An O atom (bonded to 2 In and 2 Ga; 3.18 Å from the defect) at interstitial H (charge +1; as a hydroxyl; nearest metals Ga at 2.4 Å, Ga at 2.4 Å, Ga at 2.4 Å, In at 2.8 Å and In at 2.9 Å) in In-Ga-O in the amorphous phase (In:Ga at. ratio 2:1) was studied in HSE06 on r2SCAN geometries (remark: such values missed their lab check; a learned potential made the glass), where its quadrupole coupling C_Q of ¹⁷O equals 1.54 MHz.

Within r²SCAN, HfO₂ (polar orthorhombic, No. 29) doped with La and V on 3.12% and 3.12% of the cation sites respectively (0 GPa, Hf₃₀LaVO₆₄ quasirandom supercell, single configuration) (remark: not checked against measurements) is found to have a mean optical permittivity of 4.80.

The band of the skeletal bend at Mo bonded to three N and Si (mixed with the skeletal bend at C bonded to three C and N; the higher in wavenumber of 2 such; 2 modes per cell) at the reacting site after the step Si-H* + Mo(NtBu)2(NMe2)2 → Si-Mo(NtBu)2(NMe2)* + HNMe2 on Si(100)-(2×1):H with one H bonded to each Si of every dimer (cell area 1.2 nm²) was studied in rev-vdW-DF2 (remark: the product may have lower forms), where its harmonic wavenumber (intensity-weighted mean) equals 508 cm-1.

Within r2SCAN with semicore states, an In atom (bonded to 5 O at 2.07 to 2.28 Å) in amorphous In-Ga-Zn-O (In:Ga:Zn = 3:2:1) (melt-quench model no. 6, without defects) (remark: such values missed their lab check, which had only other elements; a learned potential made the glass) is found to have a quadrupole coupling C_Q of ¹¹⁵In of -224 MHz.

Within r2SCAN+rVV10, a single Ir adatom on one layer of pseudomorphic Cu on Ir(111) (remark: the added element's arrangement is assumed) is found to have a height above the clean surface's outermost atom (at the easiest hop's saddle) of 1.15 Å and a magnitude of its Hirshfeld spin moment (at the easiest hop's saddle) of 1.26 μB.

Within RPBE//r2SCAN+rVV10, the etch step *TaCl2 + *Cl → TaCl3(g) (the Ta is an adatom, and takes Cl from the terrace) on Ta(110) with 3.3×10¹⁴ Cl/cm² on its terrace (1.23 nm² surface cell) (remark: not checked against measurements) is found to have a reaction energy (to the adsorbed product in its lowest form found) of 0.41 eV.

S on C's site in C [Fd-3m] (charge -1, spin 1/2, about C2v symmetry, nucleus: C with 3 C at 1.52 to 1.53 Å and 1 S at 1.79 Å, 1.79 Å from the atom with the most spin, mean of 2 alike) was studied in HSE06 (remark: probably depends on the cell's size), where its principal ¹³C hyperfine value (smallest in size) equals 156 MHz, its principal ¹³C hyperfine value (middle in size) equals 157 MHz, its principal ¹³C hyperfine value (largest in size) equals 180 MHz and its core-polarization part of the isotropic ¹³C hyperfine coupling equals -5.70 MHz.

The etch step *InF + F2(g) → *InF-F + F (on 1 P), where F is shared with In (F2 splitting its F-F bond; once the site has reacted with 1 F2) on adsorbate-free InP(110) (1.47 nm² surface cell) was studied in r2SCAN+rVV10 (remark: the saddle covers only a later part of the step), where its In-F distance at the transition state (a bond that the reaction forms) equals 3.06 Å, its F-F distance at the transition state (a bond that the reaction breaks) equals 2.74 Å and its lower bound on the transition state's imaginary frequency equals 69 cm-1.

A Cl interstitial defect (Clᵢ) in rocksalt lead sulphide was studied in r2SCAN+rVV10 (remark: the guest may have taken a host atom's site), where its Bader charge of the Cl atom (defect charge +1) equals -0.72 e.

Within r2SCAN+rVV10, a near-interface O dangling bond back-bonded to two Hf for amorphous HfO₂ on monolayer MoS₂ (1.2 Å into the amorphous HfO2 from interface 1, total charge 0, reaction: O-H + H′2 → O-H′ + HH′) (remark: one path at one site in one model; only H's modes are counted; not checked against measurements) is found to have a zero-point correction to the forward barrier (with hydrogen) of -0.089 eV, a zero-point correction to the forward barrier (with deuterium) of -0.063 eV, a zero-point correction to the reverse barrier (with hydrogen) of -0.088 eV, a zero-point correction to the reverse barrier (with deuterium) of -0.062 eV, a zero-point correction to the reaction energy (with hydrogen) of -0.001 eV and a zero-point correction to the reaction energy (with deuterium) of -0.001 eV.

Within LDA, a bilayer of HfSSe (Se-Hf-S from the bottom) on SnS2 sliding from AbC AcB to AbC BaC stacking (sites lettered from the bottom, anions in capitals, strained to a common lattice) (remark: not checked against measurements) is found to have a lattice constant of 3.619 Å, a change in the electrostatic potential step (vacuum above minus below) of -181.8 mV, a switchable 2D polarization (half the magnitude of the change in the vertical dipole per area) of 0.805 pC/m, a sliding barrier (out of AbC BaC stacking) of 23.22 meV per unit cell, a sliding barrier per area (out of AbC BaC stacking) of 2.048 meV/Å² and a sliding barrier (out of AbC AcB stacking) of 9.59 meV per unit cell.

Within LAK on r2SCAN geometries, a Ga atom (bonded to 4 O; 3.73 Å from the defect) at an O vacancy with one H 4.1 Å away (charge +1; as H on metal; the missing O was bonded to 3 Ga; the metals nearest to the vacant site are Ga at 2.2 Å, Ga at 2.6 Å, Ga at 2.9 Å, Ga at 3.1 Å and Ga at 3.1 Å) in In-Ga-O in the amorphous phase (In:Ga at. ratio 1:5) (remark: such values missed their lab check; a learned potential made the glass) is found to have a quadrupole coupling C_Q of ⁷¹Ga of -18.2 MHz.

Within r²SCAN, the vacancy-O pair (V_Si–O_C) in β-silicon carbide (lowest formation energy configuration for each q) (remark: the spin is unsure; not checked against measurements) is found to have a lowest principal value of the elastic dipole (positive if it expands the crystal) (charge 0) of -4.8 eV, a middle principal value of the elastic dipole (positive if it expands the crystal) (charge 0) of -4.8 eV and a highest principal value of the elastic dipole (positive if it expands the crystal) (charge 0) of 5.1 eV.

Within r²SCAN, the Mg-Ca pair (Mg_Ga–Ca_Ga) in gallium(III) nitride (lowest formation energy configuration for each q) (remark: not checked against measurements) is found to have a relaxation volume (charge 0) of 13.5 Å³, a slope of the formation energy with tensile biaxial strain in the (001) plane (charge 0) of -296 meV/%, a slope of the formation energy with tensile strain under uniaxial stress along [100] (charge 0, minimum over orientations) of -114 meV/% and a slope of the formation energy with tensile strain under uniaxial stress along [100] (charge 0, maximum over orientations) of -71 meV/%.

F bound to the Si vacancy in cubic cobalt disilicide [#225] (F coordinated by 1 Si and 2 Co) was studied in r²SCAN, where its shortest F-Si distance equals 1.76 Å, its shortest F-Co distance equals 2.02 Å and its distance of F from the nearest ideal Si site (a vacated one) equals 1.04 Å.

Within LC-ωPBE-D3(BJ)/SMD//B3LYP-D4, H₂O₂/HCl oxidation of the Ge-Ge bond in GeH₂(OH)-GeH₃, a cluster model of germanium, in water (multi-step oxidation pathway, 3 extra explicit waters, 1 mol L⁻¹ pre-associated etchant) (remark: this method missed its lab check) is found to have a Gibbs energy of the reactant complex relative to the separated reactants (25 °C) of 14.1 kJ/mol, a Gibbs energy of the first intermediate relative to the separated reactants (adduct, 25 °C) of 18.5 kJ/mol, a Gibbs energy of the second transition state relative to the separated reactants (H transfer, 25 °C) of 25.7 kJ/mol, a Gibbs energy of the second intermediate relative to the separated reactants (adduct, 25 °C) of 22.0 kJ/mol, a Gibbs energy of the third transition state relative to the separated reactants (2 Ge-O bonds form, Ge-Ge breaks and O-O breaks, 25 °C) of 138.6 kJ/mol and a Gibbs energy of the product complex relative to the separated reactants (25 °C) of -371.2 kJ/mol.

Within harmonic transition-state theory on RPBE//rev-vdW-DF2, the reaction Ru(dmpd)2* + H* → Ru(dmpd)* + Hdmpd* on Ru(0001) (Hdmpd: 2,4-dimethyl-1,3-pentadiene, dmpd: 2,4-dimethylpentadienyl) (remark: the path may rise further; the barrier may be far too high, as the path may not begin at the reactant's lowest pose; only an estimate, as no saddle converged) is found to have a log10 of the forward rate constant in s⁻¹ (200 °C, per site at unit coverages) of 5.4, a log10 of the forward rate constant in s⁻¹ (300 °C, per site at unit coverages) of 6.6, a log10 of the forward rate constant in s⁻¹ (400 °C, per site at unit coverages) of 7.4 and a log10 of the backward rate constant in s⁻¹ (300 °C, per site at unit coverages) of -7.8.

Within binary-encounter-Bethe (BEB) theory on G0W0 levels//ωB97X-D3(BJ), gaseous GeHEt2 (name: diethylhydridogermanium) (remark: not checked against measurements) is found to have a total electron-impact ionization cross section at 8 eV of 0.0553 Å², a total electron-impact ionization cross section at 10 eV of 0.415 Å², a total electron-impact ionization cross section at 12 eV of 1.14 Å², a total electron-impact ionization cross section at 15 eV of 2.98 Å², a total electron-impact ionization cross section at 20 eV of 6.92 Å² and a total electron-impact ionization cross section at 30 eV of 12.4 Å².

Within RPBE//rev-vdW-DF2, Al(C2H5)3 adsorbed on Al/Ir-terminated IrAl(110) precovered with 9.8 F per nm² (1.02 nm² cell) (remark: the same calculation in rev-vdW-DF2 missed its lab check on clean surfaces; the surface itself rearranges; an adsorbed state may be short-lived; it may split as it lands; the layer has a lower arrangement that the search missed; the search may have missed a lower arrangement of the layer; may include a further rebuilding of the surface) is found to have an adsorption energy (negative if bound) of -0.15 eV.

double-layer GaS with no interlayer rotation at the halfway point of the slip between AbbA BccB and AbbA CaaC stacking orders (2 GPa out-of-plane compression, bottom-to-top site notation, anions capitalized) was studied in optB86b-vdW (remark: not checked against measurements), where its energy (enthalpy) relative to AbbA BccB stacking equals 28.59 meV per unit cell and its interlayer spacing between the facing atomic planes equals 2.962 Å.

Within DD-r2SCAN, a P interstitial defect (Pᵢ) in rhombohedral lanthanum aluminum oxide [#167] (at the lowest point of the migration energy curve) (remark: rough, as the host's stress is far from linear; depends on the cell's size; a rival form or path lies close; not checked against measurements) is found to have a relaxation volume (charge -1, Fermi level at the valence band top) of 30.2 Å³ and a relaxation volume (charge -1, Fermi level at the conduction band bottom) of 31.5 Å³.

A Si atom (bonded to 2 O at 1.60 to 1.75 Å and 2 N at 1.67 Å; 1.6 Å from the defect's centre; 1.0 Å into the amorphous Si4O5N2 from the interface) at an N vacancy (charge +1; 0.4 Å into the amorphous Si4O5N2 from the interface) in a stack of (001)Si/Si₄O₅N₂ structure was studied in r2SCAN ΔSCF on HSE06 geometries (remark: atoms' shifts narrowly missed their lab check; one small model of the interface; atoms move off their sites; the frozen core made Si's shifts 12% too large in test molecules), where its core-level Si 2p binding-energy shift (relative to the same atom without the defect) equals 1.42 eV.

An O atom (bonded to 3 Ga at 1.86 to 1.98 Å) in a-Ga₂O₃ (melt-quench model no. 6, without defects) was studied in LAK on r2SCAN geometries (remark: such values missed their lab check; a learned potential made the glass), where its quadrupole coupling C_Q of ¹⁷O equals 5.39 MHz.

Within PBEsol on r2SCAN geometries, Ir migration by the vacancy mechanism in RuSi [Pm-3m] (on Ru's site, paired with a vacancy of Ru) (remark: the same calculation in r2SCAN missed its lab check; an upper bound) is found to have an activation energy of diffusion at a fixed vacancy concentration of 3.87 eV.

Within PBEsol on r2SCAN geometries, vacancy-mediated migration of Cu in cubic nickel disilicide [#225] (Ni-site substitutional–vacancy pair, vacancy also on the Ni site) (remark: not checked against measurements) is found to have a solute-vacancy binding energy (positive if they attract) of 0.11 eV.

Within DD-PBE0 on HSE06 geometries, the Ti-Ca pair (Ti_Al–Ca_Al) in aluminum nitride (charge -1, spin 1/2, about Cs symmetry, nucleus: Ti with 4 N at 1.90 to 2.05 Å, part of the defect and with the most spin) (remark: transition-metal guests' couplings missed their lab check; much of the isotropic part may be the PAW potential's error; the orbital term is left out, and may be large) is found to have an isotropic ⁴⁷Ti hyperfine coupling a of 36.3 MHz.

Within PBEsol, the band of the bend of GeH bonded to three Ge (4 modes per cell) beside the reacting site before the step Si2H6(g) → Si2H5* + H* (at two bonded surface atoms (bare Ge and bare Ge)) on otherwise hydrogen-terminated Ge(110) surface (cell area 1.4 nm²) (remark: not checked against measurements) is found to have an infrared intensity (per cell, field normal to the surface) of 1.9 km/mol.

Within B3LYP-D4/C-PCM, the first transition state for Si-N bond cleavage in the silicon nitride cluster model Si(NH₂)₂(OH)-NHSiH₃ by H₃PO₄ in water (no further explicit waters, etchant at 1 mol/L, associative path; at this point: Si-O forms and H transfer) is found to have a Si-N distance (bond to the leaving group) of 1.692 Å, a magnitude of the imaginary frequency of 60 cm-1, a Si-O distance (forming bond) of 2.609 Å and an angle between the forming bond and the bond to the leaving group of 79 degrees.

the reaction SiF₂(OH)(CH₃) + H₃PO₄ → CH₄ + SiF₂(OH)(OP(O)(OH)₂) in water (1 M in pure H2O, no dissociation, no explicit solvent waters) was studied in ωB97M-V/C-PCM//B3LYP-D4 (remark: checked against only a few measurements), where its Gibbs energy of reaction at 25 °C equals -74.2 kJ/mol.

Within r2SCAN ΔSCF on r2SCAN+rVV10 geometries, a C atom (bonded to 3 H and C; C-C 1.51 Å) of intact adsorbed GaEt3 on bare β-Si3N4(0001) (coverage 0.67 per nm²) (remark: its lab check passed, but had no case like this; the surface is metastable, as it has a lower form; partly dissociated, with a bond stretched by over 18%; at best metastable, as a reacted form is lower) is found to have a core-level C 1s binding energy (from the vacuum level of the adsorbate-free surface, calibrated to one measured line) of 291.23 eV.

Co on the La site (Co_La) in A-type lanthanum(III) oxide (charge +2, spin 3, about Cs symmetry, nucleus: La with 7 O at 2.32 to 2.77 Å, 3.39 Å from the atom with the most spin) was studied in PBEsol on HSE06 geometries (remark: a lower, rearranged state exists; not a gapped ground state in this method), where its net spin on the atom (in its Voronoi cell) equals 0.006 electrons.

The Ti-Sc pair (Ti_Mg–Sc_Mg) in magnesia (lowest formation energy configuration for each q) was studied in r²SCAN (remark: the supercell may bias an open shell's anisotropy; not checked against measurements), where its lowest principal value of the elastic dipole (positive if it expands the crystal) (charge +1, Fermi level at the valence band top) equals 5.0 eV, its middle principal value of the elastic dipole (positive if it expands the crystal) (charge +1, Fermi level at the valence band top) equals 7.8 eV and its highest principal value of the elastic dipole (positive if it expands the crystal) (charge +1, Fermi level at the valence band top) equals 9.8 eV.